According to GGA-PBEsol, a Sb monomer on the bare TiN(111) surface with Ti termination (not reacted with the substrate) (remark: the same calculation in r2SCAN+rVV10 missed its lab check; the slab's magnetism may be an artefact) has an adatom binding energy E$_{b}$, free-atom reference (positive = bound) of 5.04 eV.
According to rev-vdW-DF2, an isolated Al adatom on the clean p(2×2) buckled-dimer Si(100) surface (not reacted with the substrate) (remark: the same calculation in r2SCAN+rVV10 missed its lab check) has an adatom binding energy E$_{b}$, free-atom reference (positive = bound) of 2.94 eV.
According to r2SCAN+rVV10, a single Cu adatom on monolayer h-BN (not reacted with the substrate) (remark: this method missed its lab check) has an adatom binding energy E$_{b}$, free-atom reference (positive = bound) of 0.57 eV.
According to r2SCAN+rVV10, a single bismuth atom on the clean, distorted (100) face of cubic TaN (not reacted with the substrate) (remark: this method missed its lab check; the slab's magnetism may be an artefact; a soft, vacancy-free slab, unlike the real crystal) has an adatom binding energy E$_{b}$, free-atom reference (positive = bound) of 2.70 eV.
According to r2SCAN+rVV10, a single Ag adatom on α-cristobalite SiO2(101) with 4.9 F per nm² (not reacted with the substrate) (remark: this method missed its lab check) has an adatom binding energy E$_{b}$, free-atom reference (positive = bound) of 0.24 eV.
According to r2SCAN+rVV10, one adsorbed Cu atom on an W(110) substrate (not reacted with the substrate) (remark: this method missed its lab check) has an adatom binding energy E$_{b}$, free-atom reference (positive = bound) of 3.93 eV.
At the GGA-PBEsol level, a single Pd adatom on hydroxylated α-Al2O3(0001), with 15.3 bridging OH per nm² (unreacted with the surface) (remark: the same calculation in r2SCAN+rVV10 missed its lab check) shows an adatom binding energy E$_{b}$, free-atom reference (positive = bound) of 1.33 eV.
According to GGA-PBEsol, a single Ir adatom on bare β-Si3N4(0001) (unreacted with the surface) (remark: the same calculation in r2SCAN+rVV10 missed its lab check; the surface is metastable, as it has a lower form) has an adatom binding energy E$_{b}$, free-atom reference (positive = bound) of 6.86 eV.
According to RPBE, a single Cu atom adsorbed on Cu(100) (not reacted with the substrate) (remark: the same calculation in r2SCAN+rVV10 missed its lab check) has an adatom binding energy E$_{b}$, free-atom reference (positive = bound) of 2.49 eV.